Calculations on Hf3Ti3Si4 in No. 38 with PET-MAD-S 1.6 (machine-learned potential) yield a Voigt–Reuss–Hill shear modulus of 89.59 GPa, a Hill-averaged Young's modulus of 217.1 GPa, an ω_max(Γ) of the simulation cell of 425.1 cm^-1, a Hf3Si2–Ti3Si2 mixing energy (P4/mbm endmembers as reference) of 36.69 meV/atom, a Hill-averaged Poisson ratio of 0.212 and a polycrystalline longitudinal elastic wave velocity vl of 5.561 km s⁻¹.
Calculations on BaIrRhGa5 in No. 12 with MACE-MPA-0 (machine-learned potential) yield a Voigt–Reuss–Hill shear modulus of 27.01 GPa, a Hill-averaged Young's modulus of 68.40 GPa, an ω_max(Γ) of the simulation cell of 302.7 cm^-1, a BaIr2Ga5–BaRh2Ga5 mixing energy (Immm endmembers as reference) of 1.266 meV/atom, a Hill-averaged Poisson ratio of 0.266 and a polycrystalline longitudinal elastic wave velocity vl of 3.278 km s⁻¹.
Calculations on Cd5S3SeTe in Imm2 with Stillinger-Weber (force field) yield a Voigt–Reuss–Hill shear modulus of 32.44 GPa, a Hill-averaged Young's modulus of 81.34 GPa, a Hill-averaged Poisson ratio of 0.254, a polycrystalline longitudinal elastic wave velocity vl of 4.303 km s⁻¹, a speed of sound (shear waves, polycrystal) of 2.472 km s⁻¹ and a ΘD (elastic) of 272.3 K.
Calculations on La2Ti2O7 in No. 12 with PBEsol yield a Voigt–Reuss–Hill shear modulus of 25.36 GPa, a Hill-averaged Young's modulus of 69.81 GPa, a Hill-averaged Poisson ratio of 0.376, a polycrystalline longitudinal elastic wave velocity vl of 5.323 km s⁻¹ and a speed of sound (shear waves, polycrystal) of 2.370 km s⁻¹.
Calculations on Pd2Ag5 in No. 15 with EAM (force field) yield a Voigt–Reuss–Hill shear modulus of 35.49 GPa, a Hill-averaged Young's modulus of 96.28 GPa, a Hill-averaged Poisson ratio of 0.356, a polycrystalline longitudinal elastic wave velocity vl of 3.822 km s⁻¹, a speed of sound (shear waves, polycrystal) of 1.805 km s⁻¹ and a ΘD (elastic) of 238.1 K.
With PET-MAD-S 1.6 (machine-learned potential), we obtain for Ta4Nb2VC7 in R3m a Voigt–Reuss–Hill shear modulus of 146.6 GPa, a Hill-averaged Young's modulus of 366.7 GPa, a stiffness matrix element C11 of 428.5 GPa, a stiffness matrix element C12 of 130.5 GPa, a stiffness matrix element C13 of 175.2 GPa and a stiffness matrix element C33 of 387.3 GPa.
Calculations on CaIn2Ge2 in No. 164 with PET-OMat-S (machine-learned potential) yield a Voigt–Reuss–Hill shear modulus of 19.70 GPa, a Hill-averaged Young's modulus of 50.46 GPa, a stiffness matrix element C11 of 73.50 GPa, a stiffness matrix element C12 of 24.87 GPa, a stiffness matrix element C13 of 23.18 GPa and a stiffness matrix element C33 of 58.06 GPa.
With SevenNet-0 (machine-learned potential), we obtain for NaAl2TaO6 in No. 148 a Voigt–Reuss–Hill shear modulus of 58.38 GPa, a Hill-averaged Young's modulus of 153.3 GPa, a stiffness matrix element C11 of 246.9 GPa, a stiffness matrix element C12 of 75.51 GPa, a stiffness matrix element C13 of 63.45 GPa and a stiffness matrix element C33 of 337.6 GPa.
With PET-OMAD-S (machine-learned potential), we obtain for HfZrAuAg in No. 99 a Voigt–Reuss–Hill shear modulus of 56.57 GPa, a Hill-averaged Young's modulus of 147.9 GPa, a stiffness matrix element C11 of 169.7 GPa, a stiffness matrix element C12 of 121.4 GPa, a stiffness matrix element C13 of 97.56 GPa and a stiffness matrix element C33 of 181.7 GPa.
With MACE-MPA-0 (machine-learned potential), we obtain for WPd2Ag in P4/mmm a Voigt–Reuss–Hill shear modulus of 62.50 GPa, a Hill-averaged Young's modulus of 165.8 GPa, a stiffness matrix element C11 of 286.1 GPa, a stiffness matrix element C12 of 100.8 GPa, a stiffness matrix element C13 of 115.0 GPa and a stiffness matrix element C33 of 208.4 GPa.
With PBEsol, we obtain for PbBiO2F in No. 11 a Voigt–Reuss–Hill shear modulus of 17.19 GPa, a Hill-averaged Young's modulus of 46.65 GPa, a Hill-averaged Poisson ratio of 0.356, a polycrystalline longitudinal elastic wave velocity vl of 3.000 km s⁻¹ and a speed of sound (shear waves, polycrystal) of 1.417 km s⁻¹.
With PET-OMat-S (machine-learned potential), we obtain for Ti6Ga2C in No. 225 a Voigt–Reuss–Hill shear modulus of 37.64 GPa, a Hill-averaged Young's modulus of 102.8 GPa, a stiffness matrix element C11 of 146.3 GPa, a stiffness matrix element C12 of 117.8 GPa, a stiffness matrix element C44 of 70.55 GPa and a Hill-averaged Poisson ratio of 0.365.